DFT results

At the LAK on r²SCAN geometries level, a Zn atom (bonded to 5 O at 1.97 to 2.27 Å) in InGaZnO4 (amorphous, low density, 5.24 g/cm³) (defect-free, quenched sample 2) (remark: such values missed their lab check; a learned potential made the glass) shows a quadrupole coupling C_Q of ⁶⁷Zn of 35.5 MHz.